Task: estimate the LAK ΔSCF on r²SCAN geometries result for an O atom (neighbours Zn at 1.83 Å (which has 3 O), Zn at 1.94 Å (4 O), In at 2.03 Å (5 O)) in low-density amorphous InGaZnO4 (4.75 g/cm³) (defect-free, melt-quenched sample 2) (remark: not checked against measurements; a learned potential made the glass).
Answer: core-level O 1s binding-energy shift (relative to its element's mean in the defect-free film) -0.65 eV

Task: estimate the harmonic transition-state theory on r²SCAN+rVV10//rev-vdW-DF2 result for the reaction CH2C(O)CHCHC(CC)CC* → CH2C(O)CHCC(CC)CC* + H* on Ru(10-11) (remark: the same calculation in rev-vdW-DF2 missed its lab check on barriers).
Answer: log10 of the forward rate constant in s⁻¹ (200 °C) 4.5, log10 of the forward rate constant in s⁻¹ (300 °C) 6.1, log10 of the forward rate constant in s⁻¹ (400 °C) 7.3 and log10 of the backward rate constant in s⁻¹ (300 °C, per site at unit coverages) 5.0

Q: What does HSE06 hybrid DFT give for interstitial F next to interstitial F in bixbyite In2O3 (space group Ia-3) (charge -1, spin 1/2, about C1 symmetry, nucleus: In with 6 O at 2.11 to 2.24 Å, 4.64 Å from the atom with the most spin) (remark: the isotropic part lacks core polarization)?
A: The principal ¹¹⁵In hyperfine value (smallest in size) is -13.6 MHz, the principal ¹¹⁵In hyperfine value (middle in size) is -16.8 MHz and the principal ¹¹⁵In hyperfine value (largest in size) is -17.0 MHz.

Task: estimate the transition-state theory on r²SCAN+rVV10 result for tricarbonyl(trimethylenemethane)ruthenium adsorbed on a full inhibitor layer of bis(dimethylamino)dimethylsilane (bound by SiMe2(NMe2)2 + H* → SiC4H12N* + C2H7N; 1.7 per nm²) on amorphous HfO2 film surface with an areal OH density of 6.7/nm² (A = 1.19 nm², P = 10 Pa) (remark: not checked against measurements; one patch of a glass that a learned potential made; with estimated vibrations).
Answer: log10 of the equilibrium fractional coverage by the intact molecule, ignoring reactions (250 °C) -9.3

Task: estimate the CCSD(T)-corrected RPA+rSE//r²SCAN+rVV10 result for H2S on OH-terminated Si(111), all top-layer Si dangling bonds capped by OH (non-dissociative adsorption, θ = 0.87 nm⁻²) (remark: not checked against measurements; an idealized termination).
Answer: adsorption energy (negative if bound) -0.38 eV

Task: estimate the transition-state theory on rev-vdW-DF2//r²SCAN+rVV10 result for the etch step (*O)2SiF(OH) + H2O(g) → (*O)SiF(OH)2 + *OH (H2O breaking the Si-O back bond) on OH-terminated a-SiO2, 4.1 OH/nm² (four-coordinate silicon site, initial bond distances 1.59 Å to fluorine and 1.59, 1.61 and 1.63 Å to oxygen, 1.45 nm² cell) (remark: r2SCAN+rVV10 missed its lab check on barriers; one patch of a glass that a learned potential made; one site of one small amorphous model; the reference surface relaxed to a lower form; the surface is metastable, as it has a lower form).
Answer: log10 of the rate of crossing the barrier in s⁻¹ (from the gas at 1 Torr, per free site, 250 °C) -4.8, log10 of the rate of crossing the barrier in s⁻¹ (from the gas at 1 Torr, per free site, 600 °C) -2.1, log10 of the rate constant of crossing the barrier in s⁻¹ (from the adsorbed state, 25 °C) -10.6, log10 of the rate constant of crossing the barrier in s⁻¹ (from the adsorbed state, 250 °C) -1.0 and log10 of the rate constant of crossing the barrier in s⁻¹ (from the adsorbed state, 600 °C) 4.2

Q: What does DFT (PBEsol) give for the [001] step on the (110) surface of Ta (space group Im-3m, No. 229) (no reconstruction, monolayer-high) (remark: not checked against measurements; not resolved from the numerical error)?
A: The step-step repulsion coefficient A (in an energy per length of A/w² for terraces of width w) is 303 meV Å.

Task: estimate the r²SCAN+rVV10 result for free-standing α-Al2O3 in the corundum structure (R-3c, (0001) slab, thickness = 8 cation layers) (indexed in a 4.8 × 4.8 × 13.0 Å basis, double-sided replacement of oxygen with NH, 1 per side per 20 Å² cell) (remark: not checked against measurements).
Answer: effective coordination number in cation layer 1 (counted from the surface, mean of both faces) 4.3, effective coordination number in cation layer 2 (counted from the surface, mean of both faces) 5.9, effective coordination number in cation layer 3 (counted from the surface, mean of both faces) 5.8 and effective coordination number in cation layer 4 (counted from the surface, mean of both faces) 5.8